{"compound": "LiAg2Br3(1 0 0) surface", "space_group": "Cmmm, no. 65", "system": "8.4 Å film", "method": "PBEsol", "electron affinity χ [eV]": 4.18}
{"compound": "LiAgF2", "space_group": "Pmn21, no. 31", "method": "PET-MAD-S 1.6 (machine-learned potential)", "E_form [eV/atom]": -2.13}